Computed values

| compound | symmetry | method | magnetization M [Bohr magnetons per atom] |
|---|---|---|---|
| NaLiBi2O6 | P-1 | HSE | 0.00 |
| Nb3AlC2 | P-3m1 | LDA | 0.00 |